Calculated properties

1. Cu (Fm-3m), ordered alloy with As substituting for 1 of 16 Cu atoms, Cu15As, no net charge, symmetry Im-3m, stretched along [110], other stresses zero: r2SCAN meta-GGA d(Cu–Cu) (most elongated Cu–Cu bond, tensile strain ε = 0%) 2.579 Å, d(Cu–Cu) (most elongated Cu–Cu bond, tensile strain ε = 1%) 2.607 Å, d(Cu–Cu) (most elongated Cu–Cu bond, tensile strain ε = 2.5%) 2.648 Å, d(Cu–Cu) (most elongated Cu–Cu bond, tensile strain ε = 5%) 2.717 Å, d(Cu–Cu) (most elongated Cu–Cu bond, tensile strain ε = 6.2%) 2.750 Å, d(Cu–Cu) (most elongated Cu–Cu bond, tensile strain ε = 7.5%) 2.783 Å